Within RPBE//r2SCAN+rVV10, the etch step (*O)SiF3 + H2O(g) + H2O(g) → *OH + H2O(g) + SiF3(OH)(g) (H2O breaking the last Si-O back bond, with a second H2O as the proton's relay; once the site has reacted with 2 HF) on hydroxylated (101) face of α-cristobalite (SiO2) bearing 4.9 Q³ silanols per nm² (1.63 nm² cell) (remark: r2SCAN+rVV10 missed its lab check on barriers; a higher saddle may lie on the way; the saddle covers only a later part of the step; the saddle covers only part of the step) is found to have an E(TS) − E(adsorbed products) of 1.28 eV.